Calculations on LaC8 in P6/mmm, #191 with PBEsol yield an average DOS within approximately ±0.2 eV of the Fermi level of 0.185 states/eV per atom, a G_Hill of 104.2 GPa, a modulus of elasticity (Hill average) of 263.1 GPa, an elastic constant C11 of 707.9 GPa, an elastic constant C12 of 115.1 GPa and an elastic constant C13 of 29.53 GPa.

With r2SCAN, we obtain for La2AuAl7 in P-4m2 an average DOS within approximately ±0.2 eV of the Fermi level of 0.266 states/eV per atom.

Calculations on ZnAuBaGe2 in I4mm, #107 with r2SCAN yield an average DOS within approximately ±0.2 eV of the Fermi level of 0.322 states/eV per atom, a direction-averaged ωp of 4.322 eV, a ħω_p,ab of 4.342 eV, a bare c-axis plasma frequency ωp,c of 4.280 eV, an orientation-averaged ρλ product of 20.56 10⁻¹⁶ Ω m² and a basal-plane resistivity scaling figure of merit (ρ0λ) of 20.71 10⁻¹⁶ Ω m².

Calculations on NbTi2Ge6 in C222, #21 with r2SCAN yield an average DOS within approximately ±0.2 eV of the Fermi level of 0.330 states/eV per atom.

Calculations on AlMoV4 in P4/mmm, #123 with HSE06 yield an average DOS within approximately ±0.2 eV of the Fermi level of 0.533 states/eV per atom.

Calculations on CuAl2-type In2Cu with PBEsol yield an average DOS within approximately ±0.2 eV of the Fermi level of 0.382 states/eV per atom.

With HISS, we obtain for V2CO in I41/amd, #141 an average DOS within approximately ±0.2 eV of the Fermi level of 0.402 states/eV per atom.

Calculations on Hg2GeSiBi4 in I-4 with PBEsol yield an average DOS within approximately ±0.2 eV of the Fermi level of 0.175 states/eV per atom.